Simulation summary

At the r2SCAN level, the (021) surface of B4C [Cm] (remark: may be polar) shows a surface energy per unit area of 3.40 J m-2.
At the r2SCAN+rVV10 level, Ba6IrO2 (barium iridium oxide) [C2/c, #15] shows an average volume per atom of 42.6 Å3/atom.
According to r2SCAN, Reuss's bound at 300 K, DyMg3 intermetallic [Fm-3m, #225] has a r2SCAN Reuss-averaged bulk modulus at room temperature of 40.7 GPa.
At the PBE0 level, Ba9Si12O15(CN2)6N8 [P1] shows a computed band gap Eg of 5.66 eV.
At the r2SCAN level, PdSiO2 [P63/mmc, #194] (remark: the magnetic order is undecided) shows a magnetic moment per atom of 0.05 μ_B/atom.
According to PBE0, SrN3F [P-6m2, #187] has an average volume per atom of 17.1 Å3/atom.
At the r2SCAN+U level, Cu2Pd3O5 (copper palladium oxide) [Cccm, #66] (temperature: 300) shows a r2SCAN+U BTE 4ph share of heat-carrying phonon scattering at room temperature of 10.1 %, a thermal-conductivity-weighted median phonon mean free path Λ50 at room temperature (Boltzmann transport, r2SCAN with Hubbard U) of 172.8 nm and an enhancement of lattice thermal conductivity by isotopic purification at room temperature (r2SCAN+U) of 6.5 %.
At the r2SCAN level, TiRuIr6 intermetallic [Fm-3m, #225] shows a ΔHf of -0.42 eV per atom.
According to r2SCAN, NaIO3 [R3c, #161] has a dh of 16.7 pC/N, a lowest eigenvalue of the piezoelectric strain tensor d_3jk (field along polar axis 3) of -3.8 pC/N, a largest shear piezoelectric strain constant of 24.3 pC/N and a maximum thickness-shear electromechanical coupling coefficient k² of 13.1 %.
At the r2SCAN+rVV10 level, Li3Ag3PbBr8 [R3m] shows a ΔHf of -1.04 eV per atom.
At the r2SCAN level, Rb6Sn2O7 (rubidium tin oxide) [P21, #4] shows an average volume per atom of 22.7 Å3/atom.
According to Meep, on r2SCAN with the gap of HSE06, Mg19Zn8N18 (magnesium zinc nitride) [R3m, #160] has a wire-grid extinction ratio (ER) at λ = 193 nm of 35.4 dB and a WGP transmission T (λ = 193 nm) of 27 %.
At the HSE06 level, YCa3Ge2SbTeO14 [Pmna, #53] shows a computed minimum direct band gap of 4.26 eV, a crystal density of 5.31 g/cc and a signed distance to the hull of all other phases (positive above) of 14 meV per atom.
At the Eliashberg theory (on r2SCAN's linear response, with PBEsol's spin-orbit correction) level, TaNb5InSb [P4mm] shows an intrinsic coherence length ξ0 of 256 nm, a product λ⟨ω²⟩ of EPC constant and mean square phonon frequency in r2SCAN, with any SOC correction of 162 meV² and a r2SCAN logarithmically averaged phonon energy ħω_log, with the spin-orbit coupling correction if any of 15.7 meV.
According to r2SCAN, Sc2SiS [Cmcm, #63] has a magnetic moment per atom of 0.00 μ_B/atom.
At the r2SCAN level, CaAu2O6 (calcium gold oxide) [P-31m, #162] shows a ΔHf of -0.71 eV per atom.
According to r2SCAN+rVV10, KInThCl6 (potassium indium thorium chloride) [P-62c, #190] has a crystal density of 4.23 g/cc, a signed distance to the hull of all other phases (positive above) of 9 meV per atom and a cohesive energy of the solid of 4.15 eV per atom.
At the r2SCAN level, a (0 0 1) slab of NiCoZr2GeSb [I212121, #24] (no spin) shows a surface energy per unit area of 1.95 J m-2.
At the r2SCAN+rVV10 level, Mg7Pb25Se8S24 [R3m, #160] shows a ΔHf of -0.84 eV per atom.
According to r2SCAN+U, FeCrO3 (iron chromium oxide) [Pna21, #33] has a K0 of 187 GPa.
At the r2SCAN level, ZrBeSi (zirconium beryllium silicide) [P63/mmc, #194] shows an average volume per atom of 14.5 Å3/atom.
At the r2SCAN level, a (2 1 1) slab of Nb7Bi intermetallic [Pm-3, #200] shows a surface energy per unit area of 2.17 J m-2.
Experiment gives CdSe (P63mc) a density of 5.66 g/cm³. Experiment gives CdSe (hexagonal, P63mc) a band gap of 1.7 eV. At the HSE06 level, CdSe (cadmium selenide) [Pa-3, #205] shows a computed minimum direct band gap of 0.86 eV, a crystal density of 6.03 g/cc and a signed distance to the hull of all other phases (positive above) of 98 meV per atom.
At the r2SCAN level, CeMnO3 (cerium manganese oxide) [Pnma, #62] shows a magnetic moment per atom of 1.00 μ_B/atom.